With rVV10, we obtain for a sheet of CoSe (two layers, turned 180°, Se over Co) a density of states within about 0.2 eV of the Fermi level of 1.010 states/eV per atom and a binding energy of the two layers of 0.429 J/m².

With rMS-RPBEl, we obtain for AsPRb2Zn2 [P-6m2] (1/1 superlattice) a volume of 28.7 Å³/atom.

Calculations on Ir5Ta6W [Cmmm] with SevenNet-0 (machine-learned potential) yield a formation energy of -0.49 eV/atom.

With HSE06, we obtain for BaSr3In4As2P2 [I4mm] (1 + 1 superlattice) a formation energy of -0.79 eV/atom.

Calculations on C2GaInV4 [P-6m2] (1/1 superlattice) with MACE-MPA-0 (machine-learned potential) yield a volume of 12.7 Å³/atom.

With r2SCAN+D3(BJ), we obtain for a freestanding sheet of ordered In0.5Ga0.5Se (parallel-stacked bilayer, Se on top of Se) a binding energy of the two layers of 0.160 J/m².

Calculations on Si4TaTi [F222] (1/1 superlattice) with r2SCAN+D3(BJ)+SOC yield a volume of 13.9 Å³/atom.

Calculations on BaMgO4 [C2] with MACE-MPA-0 (machine-learned potential) yield a formation energy of -1.71 eV/atom.